Compound, Space group, Theory, "ω_LO,max [cm-1]"
Lu2(CN2)3, R32, DFT-r2SCAN, 2267
Mg3(AsO4)2, P21/c, DFT-r2SCAN, 951